Calculated properties

## ZrPtSTe3 in No. 6
HSE06+D3(BJ) results
electronic density of states near the Fermi level (within about 0.4 eV): 0.153 states/eV per atom

## Y3Zr3SbAs5 in No. 8
DFT-PBEsol results
electronic density of states near the Fermi level (within about 0.4 eV): 0.415 states/eV per atom
Voigt–Reuss–Hill shear modulus: 55.33 GPa
isotropic Young's modulus in the Voigt–Reuss–Hill (VRH) scheme: 140.1 GPa
highest Γ-point phonon frequency of the simulation cell: 245.5 cm^-1
enthalpy of mixing ΔH_mix from the R-3m end members YZrSb2 and YZrAs2: 14.14 meV per atom
ν (Hill average): 0.266

## Y2ZnIn in No. 123
rVV10 results
electronic density of states near the Fermi level (within about 0.4 eV): 0.706 states/eV per atom

## Ta10MoW in No. 2
DFT-HSE06 results
electronic density of states near the Fermi level (within about 0.4 eV): 0.896 states/eV per atom
enthalpy of mixing ΔH_mix from the C2/m end members Ta5Mo and Ta5W: 0.361 meV per atom